Calculated properties

Task: estimate the DD-PBE0 on HSE06 geometries result for Cd on Si's site in diamond cubic Si (space group Fd-3m) (charge 0, spin 1, about C3v symmetry, nucleus: Si with 4 Si at 2.33 to 2.36 Å, 4.71 Å from the atom with the most spin, mean of 3 alike) (remark: the ground state is unsure; the isotropic part lacks core polarization).
Answer: isotropic HFCC of ²⁹Si -1.82 MHz and A_dip(²⁹Si) (A∥ = A_iso + 2A_dip) -1.08 MHz